First-principles data

We ran HSE06 on Al on La's site next to F on O's site in hexagonal La2O3 in P-3m1 (charge 0, spin 1/2, on the O site with 6 La at a mean 2.73 Å, about C1 symmetry, nucleus: La with 6 O at 2.34 to 2.94 Å and 1 F at 2.72 Å, with the most spin) (remark: the cell is far too small for this state; the isotropic part lacks core polarization) and found that its ¹³⁹La Fermi contact hyperfine coupling is 52.3 MHz and its anisotropic HF constant b of ¹³⁹La (defined by A∥ = a + 2b) is 9.54 MHz.